Calculated properties

- Si(100)-p(2×2) (clean, buckled dimers), band of the antisymmetric Si-C stretch of CH3 bonded to Si (mixed with the rock of CH3 bonded to Si; the higher in wavenumber of 2 such; one mode per cell) at the reacting site after the step SiMe3Cl → SiMe3* + Cl*, cell area 1.2 nm²: GGA-PBEsol (remark: not checked against measurements; the product may have lower forms; rough, from few k-points) infrared intensity (per cell, summed over both in-plane directions) 0.1 km/mol